Simulation summary

In experiments on ScB2 (P6/mmm) at ambient pressure, the resistivity is 55 μΩ cm. With r²SCAN, we obtain for AlB2-type ScB2 (P6/mmm) (at 3 GPa) a lowest optical phonon at the zone centre (negative if imaginary) of 427.7 cm⁻¹, a resistivity from phonons at 300 K (in the basal plane) of 8.022 μΩ cm, a resistivity from phonons at 300 K (along c) of 8.982 μΩ cm, an electron-phonon coupling constant λ of 0.314 and an electrons' mean free path at 300 K of 14.04 nm.

Calculations on CoCu2Al (P4/mmm) with GGA-PBEsol yield a volume of 11.4 Å³ per atom.

In experiments on unstrained BaSe (NaCl structure, Fm-3m), the smallest direct gap is 3.66 eV (2 K, at X). Calculations on rocksalt BaSe (-0.5% biaxial strain parallel to (001)) with LDA yield a calculated smallest direct gap of 1.926 eV.

With GGA-PBE, we obtain for YInScN3 (P3m1) a volume of 13.1 Å³ per atom.